Calculated properties

Q: What does HSE06-D3(BJ)//r²SCAN+rVV10 give for the etch step (*O)2SiF2 + HF(g) + HF(g) → (*O)SiF3 + *OH + HF(g) (HF breaking the Si-O back bond, with a second HF as the proton's relay; once the site has reacted with 1 HF) on α-quartz SiO2(10-10) with 7.6 vicinal silanols per 100 Å² (1.31 nm² cell) (remark: not checked against measurements)?
A: The E(slab with both reactants co-adsorbed) − E(slab) − ΣE(isolated molecules) is -1.23 eV, the overall reaction energy (isolated reactants to isolated products) is 0.11 eV, the reaction energy from separated reactants to separated products at the most favorable site found is -0.48 eV and the reaction energy before product desorption (relative to isolated reactants) is -0.12 eV.

Task: estimate the HSE06 result for interstitial O near the a-Al2O3/a-SiO2 interface (5.5 Å into the amorphous SiO2 from interface 1, bonded to 2 Si at charge +1, bonded to 2 Si at charge -2) (remark: one site in one model; a metastable level; includes a wider rearrangement of the stack; the defect moves or rebonds away from this site; not converged with the cell's size; its depth differs with its charge; this method missed its lab check; includes rebonding).
Answer: ΔQ (0/-1) 30.4 amu^½ Å

Q: What does r²SCAN molecular dynamics give for the recoil ejection of In from the surface of bare InAs(110) (kick along the outward normal to the In atom, which has 3 In-As bonds to the surface and lies 0.72 Å below the highest atom, 1.57 nm² cell at 0 K) (remark: not checked against measurements)?
A: The threshold recoil energy is 6.19 eV and the recoil-threshold to frozen-atom-removal energy ratio is 1.13.

Task: estimate the r²SCAN+rVV10 result for the Al2O3 analogue of monolayer α-In2Se3 (relaxed from a polar start, fourfold metal below and sixfold above) (remark: not checked against measurements; another form is lower than the polar one).
Answer: valence-band maximum (VBM) at K vs. vacuum above the slab -9.086 eV

Task: estimate the PBEsol on HSE06 geometries result for interstitial H (charge +1; 7.8 Å into the Si from the interface; nearest its centre are H at 0.0 Å, Si at 1.6 Å and Si at 1.6 Å) in a stack of Al2O3-covered Si(001) (remark: atoms' shifts narrowly missed their lab check; one small model of the interface).
Answer: change in Si 2p binding energy on introducing the defect (initial-state model, 2-atom average at 4.1 Å from the defect centre) 0.32 eV

Task: estimate the r²SCAN on HSE06 geometries result for the K_{Al} defect in AlN (charge +1, spin 3/2, about C3v symmetry, nucleus: N with 4 Al at 1.90 to 1.97 Å and 1 K at 2.92 Å, 3.19 Å from the atom with the most spin) (remark: a state with opposed spins is lower; the ground state is unsure; in a test radical the isotropic part was over 25% off the all-electron value).
Answer: isotropic ¹⁴N hfcc 0.69 MHz and nitrogen-14 anisotropic hyperfine parameter (A∥ − a)/2 0.10 MHz

Task: estimate the RPBE//rev-vdW-DF2 result for the reaction Co(cyclo[CCHCHCHCH])* → Co* + cyclo[CCHCHCHCH]* on Co/Si-terminated CoSi2(110) (remark: this method puts whole depositions too far uphill).
Answer: reaction energy relative to isolated adsorbed species, without coadsorbate interactions -0.26 eV

Task: estimate the PBEsol ΔSCF on r²SCAN geometries result for an O atom (bonded to 1 Ti at 2.04 Å and 2 Hf at 2.04 to 2.08 Å; 2.4 Å from the defect's centre; 2.2 Å into the amorphous HfO2 from the electrode's outer plane) at interstitial H (0.9 Å outside the electrode's outer plane) in a stack of Ti3AlC(001)/a-HfO2/Ti3AlC(001) MIM structure (remark: atoms' shifts narrowly missed their lab check; one small model of the interface; the stack's own moments are left out).
Answer: O 1s BE shift vs. the same atom without the defect -0.15 eV, initial-state O 1s binding energy shift relative to the same atom in the defect-free structure -0.19 eV and final-state (screening) contribution to the O 1s binding energy shift relative to the same atom in the defect-free structure 0.04 eV

Task: estimate the PBEsol ΔSCF on r²SCAN+rVV10 geometries result for a Si atom (in SiH3; bonded to 3 H, and to O of the surface) of reacted Si2H6 (split into SiH3 (on Si) and H4OSi (with OH from the slab, with no bond to the surface)) on Si0.5Ge0.5(100), with OH on each dimer's Si and H on its Ge, on alternate sides of the row (coverage 0.82 per nm²) (remark: not checked against measurements; one random arrangement of the alloy; other products may be lower).
Answer: Si 2p3/2 binding energy shift relative to Si bonded to 3 H and Si in gas-phase Si2H6 -0.21 eV

Q: What does PBEsol on HSE06 geometries give for the Zr_{La}-v_{O} complex in hexagonal La2O3 (charge 0, spin 1/2, on the O site with 4 La at a mean 2.39 Å, about Cs symmetry, nucleus: La with 6 O at 2.34 to 2.78 Å, 3.76 Å from the atom with the most spin) (remark: this charge is never the stable one)?
A: The Voronoi atomic spin population ρ is 0.066 electrons.

Q: What does harmonic transition-state theory on rev-vdW-DF2 give for the reaction Al(N(CH3)2)2Cl* → Al(N(CH3)2)2* + Cl* on Al-terminated D023-ZrAl3(110) (remark: this method missed its lab check on barriers)?
A: The log₁₀ of the forward rate constant kf (s⁻¹) at 200 °C is 10.0, the log₁₀ of the forward rate constant kf (s⁻¹) at 300 °C is 10.5, the log₁₀ of the forward rate constant kf (s⁻¹) at 400 °C is 10.9, the log10 of the reverse rate constant in s⁻¹ at 300 °C, per site at unit coverages is 10.3 and the log10 of the probability of reaction per surface impingement from the gas at 300 °C is 0.0.

Task: estimate the r²SCAN with a full core hole result for an O atom (of a hydroxyl; neighbours Ga at 2.04 Å (which has 6 O), In at 2.32 Å (5 O), In at 2.39 Å (6 O); H at 0.971 Å; 0.97 Å from the defect) at interstitial H (charge +1; as a hydroxyl; nearest metals Ga at 2.4 Å, In at 2.6 Å, Ga at 2.9 Å, In at 2.9 Å and In at 3.1 Å) in amorphous In-Ga-O with In:Ga = 2:1 (1 eV broadening, energy scale calibrated to ZnO's measured peak) (remark: not checked against measurements; a learned potential made the glass).
Answer: O K-edge absorption intensity at the top of peak 1 of 2 (as a cross section) 1.57 Mb and O K-edge XAS intensity at the top of peak 2 of 2 (as a cross section) 0.79 Mb

Q: What does ωB97M-V/SMD//B3LYP-D4 give for aqueous acid attack by H3O⁺ on cluster-modeled SiO2 (Si(OSiH3)2(OH)-OH) with hydrolytic Si-O bond rupture (3 further explicit waters, etchant at 1 mol/L, associative path) (remark: this method missed its lab check; probably too high, as the hydronium must stay beside the bond)?
A: The relative Gibbs energy of the pre-reactive complex (25 °C, separated reactants as zero) is 36.2 kJ mol⁻¹, the Gibbs free energy change at 25 °C from the separated reactants to transition state 1 (Si-O bond-forming step) is 71.9 kJ mol⁻¹, the G_rel of the intermediate (adduct, 25 °C, separated reactants as reference) is 65.6 kJ mol⁻¹, the Gibbs energy of the Si–O cleavage transition state (TS2) at 25 °C measured from the reactants at infinite separation is 69.8 kJ mol⁻¹ and the ΔG of the product complex vs. separated reactants (25 °C) is 36.1 kJ mol⁻¹.

Task: estimate the RPBE ΔSCF on r²SCAN+rVV10 geometries result for a Cl atom (bonded to Nb; Cl-Nb 2.28 Å; one of 2 alike) of intact adsorbed NbCl5 on p(2×2)-O/Ir(111) (0.25 ML, fcc hollow) (coverage 0.98 per nm²) (remark: not checked against measurements; partly dissociated, with a bond stretched by over 18%; at best metastable, as a reacted form is lower; a bond of the surface opens).
Answer: ΔEB(Cl 2p3/2) + Φ(adsorbate-free surface), relative to the average over 5 Cl bonded to Nb in gaseous NbCl5 -2.25 eV

Task: estimate the ωB97X-D3(BJ) result for the gas-phase ligand exchange Sn(N(CH3)2)4 + Zn(C2H5)2 → Sn(N(CH3)2)3(C2H5) + Zn(N(CH3)2)(C2H5).
Answer: ΔS‡ (298 K, 1 bar, singlet path, vs. separated reactants) -221.7 J/(mol K) and ZPE correction to the singlet barrier height measured from the isolated reactants 9.2 kJ mol⁻¹

Task: estimate the PBEsol on HSE06 geometries result for the C_{O}-Lu_{Hf} complex in monoclinic HfO2 in P2_1/c (charge +2, spin 1/2, on the O site with 3 Hf at a mean 2.08 Å, about C1 symmetry, nucleus: Hf with 6 O at 2.03 to 2.28 Å and 1 C at 2.50 Å, 2.5 Å from the atom with the most spin).
Answer: Voronoi atomic spin population ρ 0.056 electrons

Q: What does r²SCAN+rVV10 give for the band of the bend of OH bonded to Ga (one mode per cell) at the reacting site after the step O-H* + Si(OEt)4 → O-Si(OEt)3* + EtOH on amorphous InGaZnO4 slab bearing 6.9 OH per square nanometer of surface (1.2 nm² cell) (remark: not checked against measurements; one small patch, and a learned potential made the glass; the product may have lower forms)?
A: The integrated IR absorption intensity per cell, polarised along the surface normal is 0.3 km/mol.

Task: estimate the r²SCAN+rVV10 result for (0001)-oriented wurtzite Al0.86Sc0.14N between short-circuited vanadium-terminated VN(111) electrodes (8 cation planes thick, ordered alloy with zigzag chains of the rarer cation, rock-salt VN strained to fit the film, abrupt single-domain model, at the interface that the polarization points toward) (remark: not checked against measurements).
Answer: film–electrode spacing, measured from the outermost cations to the first electrode plane 2.51 Å, intralayer buckling of the electrode's 1st layer 0.60 Å, net charge of the nearer electrode half by Bader partitioning, normalised to interface area -1.42 e/nm², average Bader charge of the film's outermost N atoms -2.33 e and furthest extent of the film's nitrogen beyond its last cation layer towards the electrode -0.31 Å

Q: What does ωB97M-V/SMD//B3LYP-D4 give for SiH(SiH3)2-SiH3 (Si cluster model), second transition state of Si-Si bond cleavage by HF2⁻ in aqueous solution (4 further explicit waters, etchant at 1 mol/L, associative path; at this point: Si-Si breaks and 2 H transfers)?
A: The Wiberg bond order between the central Si and the leaving Si is 0.07, the IAO partial charge of the central Si is 0.70 e and the IAO partial charge of the leaving silicon atom is -0.06 e.

Task: estimate the ωB97M-V/SMD//B3LYP-D4 result for TS2 (Zn(OH)(H2O)2-SeH + HF, Zn–Se cleavage, ZnSe cluster model, aq.) (3 further explicit waters, etchant at 1 mol/L, a path on which the metal first binds the new group; at this point: Zn-Se breaks).
Answer: WBI of the Zn–Se bond to the leaving group 0.06, IAO partial charge of the central Zn 1.57 e and IAO partial charge of the leaving selenium atom -0.87 e

Q: What does PW6B95-D3(BJ)//ωB97X-D3(BJ) give for the product complex (PC) of the gas-phase protolysis reaction RhF6 + (CH3)3CNH2 → Rh((CH3)3CNH)F5 + HF (quartet) (remark: not checked against measurements)?
A: The enthalpy at 298 K with respect to the infinitely separated reactants is -258.7 kJ mol⁻¹.

Q: What does HSE06 give for the Na_{Si} defect in Si (remark: a charge may not be stable)?
A: The double donor level (2+/1+) above Ev is 0.17 eV and the double donor level (2+/1+) below Ec is 0.97 eV.

Task: estimate the r²SCAN with semicore states result for a Ga atom (bonded to 4 O at 1.81 to 1.86 Å) (the 2nd highest in coupling of 3 such) in amorphous Ga-Zn-O with Ga:Zn = 5:1 (defect-free, quenched sample 8) (remark: such values missed their lab check; a learned potential made the glass).
Answer: C_Q(⁷¹Ga) 10.8 MHz

Q: What does rev-vdW-DF2 give for CH2OH(ads) → CHOH(ads) + H(ads) on tetragonal MoSi2(110) (Mo/Si termination) (remark: not checked against measurements)?
A: The reaction energy relative to isolated adsorbed species, without coadsorbate interactions is 0.19 eV.